compound; symmetry; system; method; energy relative to the unstrained cell [meV/atom]; uniaxial stress, positive in tension [GPa]
AlCu intermetallic; R-3m, #166; -1.2% uniaxial deformation along [0001]; EAM (force field); 1.224; -2.535